compound, symmetry, system, theory, "δIS (Sn, rel. to CaSnO3 or SnO2) [mm/s]", ΔEQ(Sn) [mm/s], Vzz at the Sn nucleus [×10²¹ V/m²], ηQ(Sn)
Zr2NbSn, P4/mmm, Mössbauer hyperfine parameters of 119Sn, DFT (r2SCAN), 1.53, -0.11, 1.32, 0.00
Na2CdSn, P63/mmc, Mössbauer hyperfine parameters of 119Sn, DFT (r2SCAN), 1.88, 0.30, -3.67, 0.00